HSE06 run on Bi4CdGa4Te in R3m, No. 160 finished: formation energy = -0.14 eV/atom
PET-MAD-S 1.6+D3(BJ) (machine-learned potential) run on F6K2PbSn in Pm, No. 6 finished: formation energy = -2.72 eV/atom
optB86b-vdW run on AgAuF4Na2 in Pm, No. 6 (remark: doubtful: it includes the strain energy of another functional's geometry) finished: formation energy = -1.78 eV/atom
LDA run on CuIr2Sc3 in P4/mmm, No. 123 finished: formation energy = -0.81 eV/atom
optB88-vdW run on Zr2TiN in Immm (remark: doubtful: it includes the strain energy of another functional's geometry) finished: formation energy = -1.03 eV/atom
HSE06 run on AgBiIn2S2 in I-4m2, No. 119 (remark: doubtful: it includes the strain energy of another functional's geometry) finished: formation energy = -0.28 eV/atom
LDA run on N4TaTi2Zr in I4/mmm, No. 139 (remark: doubtful: it includes the strain energy of another functional's geometry) finished: formation energy = -1.95 eV/atom
PET-OMat-S (machine-learned potential) run on SrCaNb2B8 in Immm finished: formation energy = -0.44 eV/atom
MACE-MPA-0 (machine-learned potential) run on HfMnAu4 in P4/mmm finished: formation energy = -0.35 eV/atom
GGA-PBEsol run on Sc2SnSe2S2 in Cm finished: formation energy = -1.41 eV/atom
GGA-PBEsol run on AuCa2Ga3 in Cm, No. 8 finished: formation energy = -0.65 eV/atom
LAK run on Ni2SrZn3 in P6/mmm, No. 191 finished: formation energy = -0.18 eV/atom
GGA-PBEsol run on BiBr5ClHgRb in P1, No. 1 finished: formation energy = -1.04 eV/atom
LDA run on LaN2Ni2Sr in P-4m2, No. 115 (remark: doubtful: it includes the strain energy of another functional's geometry) finished: formation energy = -0.93 eV/atom
PET-MAD-S 1.6 (machine-learned potential) run on As3Sc4Se in Cmmm, No. 65 finished: formation energy = -1.70 eV/atom
HSE06 run on BeCdHgTe3 in Imm2, No. 44 finished: formation energy = -0.40 eV/atom
AM05 run on HgSe2Zr in R-3m, No. 166 finished: formation energy = -0.96 eV/atom
LDA run on Be3Hg5S6Se2 in P3m1, No. 156 finished: formation energy = -0.44 eV/atom
LAK run on NSc2 in P-3m1, No. 164 finished: formation energy = -1.31 eV/atom
MACE-MPA-0 (machine-learned potential) run on Co2Ir3RhTa2 in Fmmm, No. 69 finished: formation energy = -0.50 eV/atom
rev-vdW-DF2 run on BaF6Fr2Pb in R3, No. 146 (remark: doubtful: it includes the strain energy of another functional's geometry) finished: formation energy = -3.03 eV/atom
GGA-PBEsol run on Br6CdCsSc in P312, No. 149 finished: formation energy = -1.61 eV/atom
HSE06 run on GaInLa2 in Fm-3m, No. 225 (remark: doubtful: it includes the strain energy of another functional's geometry) finished: formation energy = -0.61 eV/atom
MS2 run on MgPt6Si in P4/mmm, No. 123 finished: formation energy = -0.48 eV/atom
GGA-PBEsol run on AuNiTe in P4/nmm, No. 129 finished: formation energy = -0.02 eV/atom
HSE06 run on Ta2PdAuAl2 in C2/m finished: formation energy = -0.42 eV/atom
LDA run on InGaAlSb3 in Cc (remark: doubtful: it includes the strain energy of another functional's geometry) finished: formation energy = -0.12 eV/atom
HSE06 run on BaLiSr in I4mm, No. 107 finished: formation energy = 0.02 eV/atom
HSE06 run on Co3NiRu4 in Im-3m, No. 229 (remark: doubtful) finished: formation energy = -0.02 eV/atom
HSE06 run on FTeY in Cmcm, No. 63 finished: formation energy = -2.85 eV/atom
PBEsol+D3 run on AsGa3P2 in C222, No. 21 (remark: doubtful: it includes the strain energy of another functional's geometry) finished: formation energy = -0.36 eV/atom
HSE06 run on YRuIr in Imma finished: formation energy = -0.62 eV/atom